Computed values

RhCo in Fd-3m was studied in PBE, where its volume per atom equals 13 Å³/atom.
Within PBE+U, CoAuTl<sub>2</sub>F<sub>6</sub> in #2 is found to have a volume per atom of 17 Å³/atom.
Within MACE-MPA-0+D3(BJ) (machine-learned potential), ordered GaTe<sub>0.5</sub>Se<sub>0.5</sub> in #164 (under uniaxial strain of -1.5% in the [1-100] direction) is found to have a volume per atom of 27 Å³/atom.
Within MACE-MPA-0 (machine-learned potential), CdZnSSe in Pmm2 (+1.5% biaxial strain in the (100) plane) is found to have a volume per atom of 25 Å³/atom.